Calculated properties

[r²SCAN] AuIn₂La₃Mg₃ (space group P31m, no. 157), neutral antisite Mg on the In sublattice (MgIn), 27-atom cell: electronic density of states near the Fermi level (within about 0.4 eV) = 0.817 states/eV per atom
[HSE06] AgH₄K₃ (space group Imm2, no. 44): mean atomic volume = 20.2 Å^3/atom
[vdW-DF-C09] La5B2N4O2 (space group P-1), Cl substituting for O, 1 in 4 (remark: doubtful: it includes the strain energy of another functional's geometry): ΔE_sub = 3.03 eV
[PET-OMat-S (machine-learned potential)] Ag₃Y₄Zn (space group P4/mmm, no. 123): ΔE_f = -0.36 eV per atom
[r²SCAN] Mo6IrCu (space group Pm-3), neutral Mo vacancy, 32-atom cell: electronic density of states near the Fermi level (within about 0.4 eV) = 0.911 states/eV per atom
[PBEsol] Ba3CaAu (space group Pm-3m): electronic density of states near the Fermi level (within about 0.4 eV) = 1.223 states/eV per atom
[vdW-DF-cx] ordered Zr₀.₂₅Ti₀.₇₅O₂ (space group P4̄m2, no. 115), neutral Ti self-interstitial (Tiᵢ), 48-atom cell, from the pure elements (remark: doubtful: it includes the strain energy of another functional's geometry): ΔE_f = -0.43 eV
[PBEsol] La5Ga2Sn (space group I4/mcm), neutral La vacancy (6-fold site), 32-atom cell, from the pure elements: ΔE_f = 1.65 eV
[HSE06] Cr₂Ru (space group Fd3̄m, no. 227), neutral Cr vacancy (VCr), 24-atom cell, Ru-rich (remark: doubtful: it includes the strain energy of another functional's geometry): ΔE_f = 2.58 eV
[PBEsol] Nb₆PtW (space group I4/mmm, no. 139): electronic density of states near the Fermi level (within about 0.4 eV) = 0.790 states/eV per atom
[HSE06] (010)-oriented CaPt₂Y surface (space group Amm2, no. 38), 9.6 Å film: vacuum work function = 3.44 eV
[rVV10] OSbSe (space group C2, no. 5), sheet, 2 layers: effective mass of electrons = 0.53 m₀
[r2SCAN+SOC] RhPd3 (space group Pm-3m), neutral C interstitial, 32-atom cell, Pd-rich (remark: doubtful): ΔE_f = 0.44 eV
[MACE-MPA-0 (machine-learned potential)] La8CoPd3 (space group R-3m) (remark: doubtful: it relaxed to a cell whose proportions differ from the given one's by over 8%): mean atomic volume = 32.7 Å^3/atom
[MACE-MPA-0 (machine-learned potential)] (110)-oriented IrV₃ surface (space group Fm3̄m, no. 225), 8.4 Å film: surface energy σ = 2.55 J/m^2
[PBEsol] (110)-oriented CoCuPt₂ surface (space group P4/mmm, no. 123), 3.8 Å film: vacuum work function = 5.39 eV